First-principles data

Formula; Space group; Functional; Result
Th(SO4)2·9H2O; P21/m; r²SCAN+rVV10; "mean atoms-in-molecules (AIM) charge on Th 3.03 e; mean atoms-in-molecules (AIM) charge on H 0.64 e; mean atoms-in-molecules (AIM) charge on S 4.09 e; mean atoms-in-molecules (AIM) charge on O -1.34 e"
CsCl-type AlSc; -; DFT-r2SCAN; "mean atoms-in-molecules (AIM) charge on Sc 1.28 e; mean atoms-in-molecules (AIM) charge on Al -1.28 e"
FeUB4; Pbam; DFT-r2SCAN; "mean atoms-in-molecules (AIM) charge on U 1.70 e; mean atoms-in-molecules (AIM) charge on Fe 0.44 e; mean atoms-in-molecules (AIM) charge on B -0.53 e"
In4Bi; Cmce; r²SCAN+rVV10; "mean atoms-in-molecules (AIM) charge on In 0.09 e; mean atoms-in-molecules (AIM) charge on Bi -0.35 e"
K2RuO5H2; P2_12_12_1; DFT-r2SCAN; "mean atoms-in-molecules (AIM) charge on K 0.88 e; mean atoms-in-molecules (AIM) charge on Ru 2.17 e; mean atoms-in-molecules (AIM) charge on O -1.02 e; mean atoms-in-molecules (AIM) charge on H 0.59 e"
AmFrS2; R-3m; r²SCAN+rVV10; "mean atoms-in-molecules (AIM) charge on Fr 0.79 e; mean atoms-in-molecules (AIM) charge on Am 1.76 e; mean atoms-in-molecules (AIM) charge on S -1.27 e"
NbFeRhZn; F-43m; DFT-r2SCAN; "mean atoms-in-molecules (AIM) charge on Nb 1.14 e; mean atoms-in-molecules (AIM) charge on Fe -0.12 e; mean atoms-in-molecules (AIM) charge on Rh -1.10 e; mean atoms-in-molecules (AIM) charge on Zn 0.08 e"
V3AuN; Imma; DFT-r2SCAN; "mean atoms-in-molecules (AIM) charge on V 1.07 e; mean atoms-in-molecules (AIM) charge on Au -1.40 e; mean atoms-in-molecules (AIM) charge on N -1.81 e"
C3H18ClLaNO13P3; Cc; r²SCAN+rVV10; mean atoms-in-molecules (AIM) charge on Cl -0.73 e
BeZn3O4; I-42m; DFT-r2SCAN; "mean atoms-in-molecules (AIM) charge on Zn 1.27 e; mean atoms-in-molecules (AIM) charge on Be 1.76 e; mean atoms-in-molecules (AIM) charge on O -1.39 e"
Au2Pd4Mn; P1; DFT-r2SCAN; "mean atoms-in-molecules (AIM) charge on Mn 0.99 e; mean atoms-in-molecules (AIM) charge on Pd -0.13 e; mean atoms-in-molecules (AIM) charge on Au -0.24 e"
MgMnPa2O8; C2; DFT-r2SCAN; "mean atoms-in-molecules (AIM) charge on Mg 1.77 e; mean atoms-in-molecules (AIM) charge on Mn 1.99 e; mean atoms-in-molecules (AIM) charge on Pa 3.01 e; mean atoms-in-molecules (AIM) charge on O -1.22 e"
LuBi(BO3)2; R-3; DFT-r2SCAN; "mean atoms-in-molecules (AIM) charge on Lu 2.29 e; mean atoms-in-molecules (AIM) charge on Bi 2.08 e; mean atoms-in-molecules (AIM) charge on B 2.41 e; mean atoms-in-molecules (AIM) charge on O -1.53 e"
C3H10CdNO7P; Cc; r²SCAN+rVV10; "mean atoms-in-molecules (AIM) charge on N -1.12 e; mean atoms-in-molecules (AIM) charge on H 0.39 e; mean atoms-in-molecules (AIM) charge on Cd 1.43 e; mean atoms-in-molecules (AIM) charge on C 0.56 e; mean atoms-in-molecules (AIM) charge on P 3.69 e; mean atoms-in-molecules (AIM) charge on O -1.37 e"
Au4Y; I4/m; DFT-r2SCAN; "mean atoms-in-molecules (AIM) charge on Y 1.84 e; mean atoms-in-molecules (AIM) charge on Au -0.46 e"
MnMgF4; Cmmm; r²SCAN+U; "mean atoms-in-molecules (AIM) charge on Mg 1.80 e; mean atoms-in-molecules (AIM) charge on Mn 1.66 e; mean atoms-in-molecules (AIM) charge on F -0.86 e"
Mg2SbO6As; Cmcm; DFT-r2SCAN; "mean atoms-in-molecules (AIM) charge on Mg 1.77 e; mean atoms-in-molecules (AIM) charge on Sb 1.95 e; mean atoms-in-molecules (AIM) charge on As 2.89 e; mean atoms-in-molecules (AIM) charge on O -1.40 e"
SnAl2Se4; Cccm; r²SCAN+rVV10; "mean atoms-in-molecules (AIM) charge on Al 2.22 e; mean atoms-in-molecules (AIM) charge on Sn 1.06 e; mean atoms-in-molecules (AIM) charge on Se -1.38 e"
Co2Na3SbO6; C2/m; r²SCAN+U; "mean atoms-in-molecules (AIM) charge on Na 0.87 e; mean atoms-in-molecules (AIM) charge on Co 1.35 e; mean atoms-in-molecules (AIM) charge on Sb 2.96 e; mean atoms-in-molecules (AIM) charge on O -1.38 e"
Fe3Se4S2; Pm; DFT-r2SCAN; "mean atoms-in-molecules (AIM) charge on Fe 0.69 e; mean atoms-in-molecules (AIM) charge on Se -0.26 e; mean atoms-in-molecules (AIM) charge on S -0.51 e"
Ca3P2; P-3m1; r²SCAN+rVV10; "mean atoms-in-molecules (AIM) charge on Ca 1.41 e; mean atoms-in-molecules (AIM) charge on P -2.11 e"
Zn3Au2Ba; P6/mmm; DFT-r2SCAN; "mean atoms-in-molecules (AIM) charge on Ba 1.22 e; mean atoms-in-molecules (AIM) charge on Au -0.86 e; mean atoms-in-molecules (AIM) charge on Zn 0.17 e"
GaCs3Se3; P2_1/c; r²SCAN+rVV10; "mean atoms-in-molecules (AIM) charge on Cs 0.78 e; mean atoms-in-molecules (AIM) charge on Ga 1.04 e; mean atoms-in-molecules (AIM) charge on Se -1.12 e"
Y6Sr2RaO12; P-6; DFT-r2SCAN; "mean atoms-in-molecules (AIM) charge on Ra 1.56 e; mean atoms-in-molecules (AIM) charge on Sr 1.56 e; mean atoms-in-molecules (AIM) charge on Y 2.19 e; mean atoms-in-molecules (AIM) charge on O -1.49 e"